DFT results

| Formula | Symmetry | System | Method | Remark | Result |
|---|---|---|---|---|---|
| RhW₂Ti₃ | P4/mmm | - | DFT-LDA | - | density of states within about 0.4 eV of the Fermi energy 0.988 states/eV per atom |
| AgAuRhY | Pmmm | substitutional Pt impurity at the Au site, 1 in 8 | GGA-PBEsol | doubtful | density of states within about 0.4 eV of the Fermi energy 0.133 states/eV per atom |
| Pt₃CaP | Pm | neutral vacant Ca site, 30-atom cell | vdW-DF3-opt1 | - | density of states within about 0.4 eV of the Fermi energy 0.413 states/eV per atom |
| Al₃PtRu₂ | Cmmm | neutral vacant Ru site, 24-atom cell | SOGGA | - | density of states within about 0.4 eV of the Fermi energy 0.325 states/eV per atom |
| Sn₂Ir₂Mg | Pmmn | neutral vacant Mg site, 30-atom cell | GGA-PBEsol | - | density of states within about 0.4 eV of the Fermi energy 0.426 states/eV per atom |
| Al₈C₃N₄ | R-3m | substitutional Mg impurity at the Al site (next to 3 C), 1 in 24 | HISS | - | density of states within about 0.4 eV of the Fermi energy 0.102 states/eV per atom |
| delta-Sb₂Te | - | substitutional Be impurity at the Sb site (site 1 of 3), 1 in 24 | HSEsol | - | density of states within about 0.4 eV of the Fermi energy 0.123 states/eV per atom |
| NbTaHf₂C₄ | R-3m | neutral C self-interstitial, 32-atom cell | HSE | - | density of states within about 0.4 eV of the Fermi energy 0.216 states/eV per atom |
| La₄SbTe₇ | P-4m2 | neutral vacant Te site (site 5 of 5), 24-atom cell | r²SCAN | - | density of states within about 0.4 eV of the Fermi energy 0.296 states/eV per atom |
| SnPt₇ | Fm-3m | - | rev-vdW-DF2 | - | density of states within about 0.4 eV of the Fermi energy 0.986 states/eV per atom |
| Sc₄GeSe₃ | I4/mmm | - | HSE | - | density of states within about 0.4 eV of the Fermi energy 0.332 states/eV per atom |
| Ir7Ni | Fm-3m | Ru substituting for Ir (next to 12 Ir), 1 in 28 | HSE12s | doubtful: the run may have ended in a false, metastable or unconverged electronic or spin state | density of states within about 0.4 eV of the Fermi energy 0.577 states/eV per atom; electron spin polarization in an energy window around E_F -21.64 %; total spin moment per cell 11.2 μ_B; maximum atom-resolved spin moment 1.575 μ_B |
| TaNb14Sb | P4/mmm | neutral Nb vacancy (site 1 of 5), 32-atom cell | HSE | - | density of states within about 0.4 eV of the Fermi energy 0.847 states/eV per atom |
| Y₄MgTe₅ | I4/m | neutral Y self-interstitial, 30-atom cell | r²SCAN | - | density of states within about 0.4 eV of the Fermi energy 0.554 states/eV per atom |
| Ni₉NbSi₂ | P4/mmm | substitutional Ge impurity at the Si site, 1 in 8 | r²SCAN | - | density of states within about 0.4 eV of the Fermi energy 0.504 states/eV per atom |
| Ti₃Te | P1 | substitutional Se impurity at the Te site, 1 in 8 | GGA-PBEsol | doubtful: it relaxed to a cell whose proportions differ from the given one's by over 8% | density of states within about 0.4 eV of the Fermi energy 0.899 states/eV per atom |
| Al₃PtRu₄Ti₂ | Cm | - | r2SCAN+SOC | - | density of states within about 0.4 eV of the Fermi energy 0.344 states/eV per atom |
| Zn₄Y₃Sr | P4/mmm | - | HISS | - | density of states within about 0.4 eV of the Fermi energy 0.544 states/eV per atom |
| cobalt distannide | I4/mcm | substitutional Cr impurity at the Co site, 1 in 8 | GGA-PBEsol | - | density of states within about 0.4 eV of the Fermi energy 0.597 states/eV per atom; electron spin polarization in an energy window around E_F -1.99 %; total spin moment per cell 2.171 μ_B; maximum atom-resolved spin moment 2.219 μ_B |
| GaCr₃V₄ | P4/mmm | - | DFT-LDA | - | density of states within about 0.4 eV of the Fermi energy 0.908 states/eV per atom |
| BaPt3As | C2/c | Pd substituting for Pt (9-fold site), 1 in 18 | GGA-PBEsol | - | density of states within about 0.4 eV of the Fermi energy 0.449 states/eV per atom |
| CuEuSb | P6₃/mmc | substitutional Pb impurity at the Sb site, 1 in 8 | HSE | doubtful | density of states within about 0.4 eV of the Fermi energy 0.177 states/eV per atom |
| rock-salt zirconium nitride | - | - | rev-vdW-DF2 | - | density of states within about 0.4 eV of the Fermi energy 0.311 states/eV per atom |
| SnNi₆Y₁₂ | Im-3 | - | HSE | - | density of states within about 0.4 eV of the Fermi energy 0.646 states/eV per atom |